{"formula": "Pt", "sg": "Fm-3m", "case": "Ag on Pt's site next to a vacancy of Pt, in the lowest form on its migration path", "xc": "DFT-PBEsol", "remark": "a rival form or path lies close; this method missed its lab check", "minimum principal component of the elastic dipole tensor (positive = expansive) [eV]": -10.4, "median of the three elastic dipole tensor eigenvalues (positive when the crystal tends to expand) [eV]": -9.4, "largest principal value of the elastic dipole tensor (positive for lattice expansion) [eV]": -8.9}
{"formula": "GaAs", "case": "Zn incorporated on the Ga sublattice adjacent to H in an interstitial position (Zn(Ga)–Hᵢ), lowest-energy configuration for each charge state", "xc": "DFT-HSE06", "lowest eigenvalue of the elastic dipole tensor in charge state 0 (positive for lattice expansion) [eV]": 4.0, "middle principal value of the elastic dipole tensor Pij at q = 0 (positive = expands the crystal) [eV]": 4.0, "highest principal component of the elastic dipole tensor, P_max (charge state 0, positive for expansion of the host) [eV]": 6.1}
{"formula": "theta-Al2O3", "sg": "C2/m", "case": "F on O's site next to F on O's site, in its lowest form at each charge", "xc": "DD-r²SCAN", "remark": "the pair may not be bound; not checked against measurements", "lowest principal elastic dipole moment at charge +2 and EF = Ev (positive sign: defect expands the lattice) [eV]": 1.0, "middle of the three eigenvalues of the elastic dipole P, charge state q = +2, Fermi level pinned at the VBM, P > 0 for expansion [eV]": 5.8, "maximum principal elastic dipole, charge +2, EF − E_VBM = 0 (positive for expansion) [eV]": 8.0}
{"formula": "wurtzite AlN", "sg": "P63mc", "case": "Y on Al's site next to Zr on Al's site, in its lowest form at each charge", "xc": "DFT-r2SCAN", "remark": "not checked against measurements", "lowest principal elastic dipole moment at charge -1 and EF = Ev (positive sign: defect expands the lattice) [eV]": 12.6, "middle of the three eigenvalues of the elastic dipole P, charge state q = -1, Fermi level pinned at the VBM, P > 0 for expansion [eV]": 40.3, "maximum principal elastic dipole, charge -1, EF − E_VBM = 0 (positive for expansion) [eV]": 41.7}
{"formula": "α-quartz SiO2", "sg": "P3221", "case": "P on Si's site next to S on O's site, in its lowest form at each charge", "xc": "DFT-r2SCAN", "remark": "not checked against measurements", "lowest principal elastic dipole moment at charge +1 and EF = Ev (positive sign: defect expands the lattice) [eV]": -1.6, "middle of the three eigenvalues of the elastic dipole P, charge state q = +1, Fermi level pinned at the VBM, P > 0 for expansion [eV]": 1.3, "maximum principal elastic dipole, charge +1, EF − E_VBM = 0 (positive for expansion) [eV]": 7.2}
{"formula": "rutile GeO₂", "sg": "P4₂/mnm, No. 136", "case": "Sb in an interstitial position (Sbᵢ), lowest-energy state along the hop path", "xc": "DFT-r2SCAN", "remark": "a rival form or path lies close; not checked against measurements", "lowest principal elastic dipole moment at charge +3 and EF = Ev (positive sign: defect expands the lattice) [eV]": 41.6, "middle of the three eigenvalues of the elastic dipole P, charge state q = +3, Fermi level pinned at the VBM, P > 0 for expansion [eV]": 51.6, "maximum principal elastic dipole, charge +3, EF − E_VBM = 0 (positive for expansion) [eV]": 55.2}
{"formula": "HfO2", "sg": "Pca21", "case": "Si on Hf's site next to Ta on Hf's site, in its lowest form at each charge", "xc": "DFT-HSE06", "remark": "not checked against measurements", "lowest principal elastic dipole moment at charge -1 and EF = Ev (positive sign: defect expands the lattice) [eV]": -4.2, "middle of the three eigenvalues of the elastic dipole P, charge state q = -1, Fermi level pinned at the VBM, P > 0 for expansion [eV]": 6.6, "maximum principal elastic dipole, charge -1, EF − E_VBM = 0 (positive for expansion) [eV]": 8.5}
{"formula": "4H-SiC", "sg": "P6₃mc, No. 186", "case": "Mg incorporated on the Si sublattice adjacent to a vacancy on the C sublattice (Mg(Si)–V(C)), lowest-energy configuration for each charge state", "xc": "DFT-r2SCAN", "remark": "not checked against measurements", "lowest principal elastic dipole moment at charge -1 and EF = Ev (positive sign: defect expands the lattice) [eV]": -0.8, "middle of the three eigenvalues of the elastic dipole P, charge state q = -1, Fermi level pinned at the VBM, P > 0 for expansion [eV]": 2.7, "maximum principal elastic dipole, charge -1, EF − E_VBM = 0 (positive for expansion) [eV]": 17.1}